{"formula": "Ag1 Al1 F6", "sg": "R-3, No. 148", "xc": "r2SCAN", "lattice constant a [Å]": 4.900, "lattice parameter c [Å]": 13.53, "density [g/cm3]": 4.405, "average nearest-neighbour interatomic distance [Å]": 1.842, "d_min(F–first shell) [Å]": 1.807, "largest F–ligand distance in the first coordination shell [Å]": 1.807}
{"formula": "Cu3 La4 Rh1", "sg": "Pmm2, No. 25", "xc": "BEEF-vdW", "density of states within about 0.2 eV of the Fermi energy [states/eV per atom]": 1.012}